DFT results

Q: What does r²SCAN give for the (100) surface of Ag2MgGeO4 (space group I-4)?
A: The surface energy is 1.0 J/m².

Q: What does r²SCAN give for the (101) surface of MgAl (space group P4/mmm) (remark: on (101), next to Al and Mg)?
A: The barrier to splitting gaseous H2 in r2SCAN is 0.88 eV, the energy of H2's fragments side by side in r2SCAN is -0.21 eV and the transition-state energy for splitting H2 in r2SCAN is 0.88 eV.

Task: estimate the r²SCAN result for tetragonal Pd2Si (space group No. 139).
Answer: bulk modulus 175 GPa

Q: What does r2SCAN+rVV10 give for Ag3PS4 (space group Pmn21)?
A: The density is 4.80 g/cm³, the energy above competing phases is -16 meV/atom and the cohesive energy is 3.42 eV/atom.

Q: What does r²SCAN give for AgAlCr4Se8 (space group F-43m)?
A: The elongation of the equilibrium shape is 1, the flatness of the equilibrium shape is 1, the share of the equilibrium shape on its main form of face is 62 %, the mean surface energy of the equilibrium shape is 0.59 J/m², the formation energy of a 5 nm particle is -0.721 eV per atom and the sphericity of the equilibrium shape is 0.94.

Q: What does GGA-PBEsol give for the (101) surface of In2AsSe (space group P4/mmm)?
A: The surface energy is 0.6 J/m².

Q: What does r2SCAN+rVV10 give for v_{Se} (q = 0) in tetragonal AgAlSnSe4 (space group No. 82)?
A: The change of the net moment by a vacancy is 0.00 μB.

Task: estimate the r2SCAN+rVV10 result for a neutral In vacancy in ScInTe2 (space group R-3m).
Answer: change of the net moment by a vacancy 0.00 μB